Computed values

When AlSc (I-4m2) is calculated with PBEsol, the atomic volume is 18.9 Å³ per atom.
We ran r2SCAN on TiNiSi-type LaPtSn (Pnma) and found that its net magnetization is 0.00 μB per atom.
We ran r2SCAN on the Hf3Ca8GeO16(21-1) surface (P21/m) and found that its ionisation energy is 4.61 eV.
We ran r2SCAN on Be2Li6O5 (C2) and found that its calculated electronic band gap is 6.03 eV.
When NaNi2CoO6 (C2/m) is calculated with r²SCAN+U+rVV10, the atomic volume is 11.0 Å³ per atom.
When Ba3Ta4O12 (P4/mmm) is calculated with r2SCAN, the bulk modulus B0 is 205 GPa.
We ran r²SCAN+U+rVV10 on the ReCuO4(001) surface (I41/a) and found that its ionisation energy is 6.57 eV.
We ran r2SCAN on the Mn4Cu3NaO12(310) surface (Im-3) and found that its surface energy per unit area is 1.43 J m-2.
We ran r2SCAN on ZnCd2HgO4 (P3m1) and found that its net magnetization is 0.00 μB per atom.
We ran the study of a defect (r²SCAN+rVV10, against HSE06's band edges) on a H_i center in Be4HgTe5 (I-4m2) and found that its defect formation energy (DFE) with EF at the center of the band gap, under defect-favoring growth conditions is 1.71 eV.
When CdBiSbO6 (P312) is calculated with r2SCAN, the bulk modulus B0 is 117 GPa.
When ZnB4O7 (Cmcm) is calculated with r2SCAN, the self-trapped hole (STH) binding energy is 0.45 eV and the hole polaron level depth (ε_pol − E_VBM) is 1.68 eV.
When Rh3Cu2Al4 (I4/mmm) is calculated with revTPSS, the net magnetization is 0.00 μB per atom.
We ran r2SCAN on the (102) surface of MgCuGa2 (P4/mmm) and found that its surface energy per unit area is 0.61 J m-2.
We ran r2SCAN on TaInF6 (Ia-3) and found that its calculated electronic band gap is 3.86 eV.
We ran HSE06 on HgBi2O4 (P21/c) and found that its calculated electronic band gap is 3.09 eV.